Calculated properties

| Crystal | Symmetry | Method | Result |
|---|---|---|---|
| tetragonal Cd2GeSiAs4 | #82 | r²SCAN with spin–orbit coupling | valence split off energy 0.30 eV; valence spin splitting 7 meV; valence spin splitting coefficient α 0.33 eV Å; conduction spin splitting 0.00 meV |
| tetragonal intermetallic EuGaAl3 | #107 | DFT (r2SCAN) | wavelength (dip in reflectance) 650 nm; reflectance (dip in reflectance) 53 % |